MACE-MPA-0 (machine-learned potential) predicts that ZrTa2Si2 [No. 127] has a Hill-averaged shear modulus GH of 110.0 GPa, a Young's modulus (Voigt–Reuss–Hill average) of 269.4 GPa, a C11 of 291.9 GPa, a C12 of 68.53 GPa, a C13 of 116.3 GPa and a C33 of 287.1 GPa.

OFR2 gives Ag2Au5 [R-3m] (remark: doubtful: it includes the strain energy of another functional's geometry) an E_form of -0.03 eV atom⁻¹.

DFT (PBEsol) predicts that Mn2GaAl [No. 123] has a C12 of 166.1 GPa, a C13 of 148.8 GPa, a C33 of 232.8 GPa, a C44 of 97.43 GPa, a largest atomic spin magnetic moment of 1.840 Bohr magnetons and a ν_VRH of 0.367.

r2SCAN0 gives orpiment (As2S3) [No. 14] (+2% biaxial strain in the (010) plane) a calculated Eg of 3.66 eV. In experiments on unstrained As2S3 (monoclinic, P21/c), the band gap is 2.5 eV.

DFT (PBEsol) predicts that Ag5FCl4 [No. 139] (+2.4% biaxial strain in the (001) plane, other dimensions held) has a calculated direct band gap of 1.127 eV.

DFT (r2SCAN) gives Pd2SnS6 [No. 12] an E_onset (α = 10 μm⁻¹) of 1.239 eV, a 589 nm reflectivity of 50.15 %, an index of refraction n for 589 nm light of 4.196, a k at 589 nm of 2.582, an index of refraction n for 193 nm light of 2.017 and a k at 193 nm of 1.224.

DFT (r2SCAN) predicts that TaW2AlC2 [No. 194] has an E_form of -0.23 eV atom⁻¹.

hybrid DFT (HSE06) gives AgLiCdSiSe4 [No. 82] a calculated direct band gap of 2.292 eV and a directionally averaged hole effective mass (harmonic mean) of 0.900 m_e.

hybrid DFT (HSE06) predicts that NiRuAl3 [No. 65] has a calculated Eg of 0.00 eV.

rev-vdW-DF2 gives ZnWS4 [No. 15] a calculated Eg of 0.00 eV.

r2SCAN+rVV10 gives γ-GeTe [No. 62] a lattice parameter a of 12.01 Å, a unit-cell parameter b of 4.185 Å, a unit-cell edge length c of 4.279 Å, a mass density of 6.184 g/cm^3, an average nearest-neighbor distance of 2.843 Å and a min. Ge–1NN distance of 2.843 Å. Experimentally, GeTe (R3m) has a density of 6.14 g/cm³.

hybrid DFT (HSE06) predicts that BaSrNb4O12 [No. 10] has a calculated direct band gap of 4.552 eV. Experimentally, Ba0.5Sr0.5Nb2O6 (alloy, P4bm) has a smallest direct gap of 4.4 eV (photoelectrolysis quantum efficiency).